{"formula": "zirconium titanate", "sg": "I-4m2, #119", "case": "(100) facet, 7.8 Å thick", "xc": "DFT (PBE)", "surface energy [J/m²]": 0.57}